a mean-field microkinetic model on r2SCAN+rVV10//rev-vdW-DF2 (worse than guessing on published processes) predicts that thermal ALD of NbSi2 on Si-terminated NbSi2(10-12) from Nb(CH3)3Cl2, then SiH2I2 (doses: 10 Pa for 2 s then 100 Pa for 10 s, with 5 s purges) (remark: this model missed its lab check; the model has no sink for the precursor's carbon, so any that stays limits growth; some by-products' volatility is assumed; saturation is unsure, as dense layers rebuild the surface; self-limited growth) has a net number of Nb atoms deposited per unit area per cycle at 300 °C of 0.87 atoms/nm², a net number of Si atoms deposited per unit area per cycle at 300 °C of 1.8 atoms/nm², a net number of Nb atoms deposited per unit area per cycle at 400 °C of 1.9 atoms/nm² and a net number of Si atoms deposited per unit area per cycle at 400 °C of 3.7 atoms/nm².